Computed values

HISS run on In4TaTi5 (P4/mmm) finished: calculated electronic band gap = 0.00 eV
DFT-LDA run on InNiPdZn (F-43m), (1 1 0) face, 10.9-Å-thick slab finished: calculated electronic band gap = 0.00 eV